DFT results

At the LAK on r²SCAN geometries level, an O atom (bonded to 2 In and 2 Ga; 3.10 Å from the defect) at an O vacancy (charge 0; the missing O was bonded to 1 Ga and 3 Zn; nearest metals Zn at 1.7 Å, Zn at 1.8 Å, Ga at 1.8 Å, Zn at 2.6 Å and In at 3.4 Å) in amorphous InGaZnO4 (remark: such values missed their lab check; a learned potential made the glass) shows a quadrupole coupling C_Q of ¹⁷O of -3.14 MHz.